crystal  method  remark  intrinsic activation energy of the surface step, from the adsorbed reactant [eV]  apparent activation barrier, referenced to the gas-phase reactant [eV]
formation of AlI₂* and N(CH₃)₂* from Al(N(CH₃)₂)I2* on the Al-terminated γ-TiAl(110) slab  optB88-vdW//rev-vdW-DF2  the same calculation in rev-vdW-DF2 missed its lab check  0.79  -1.84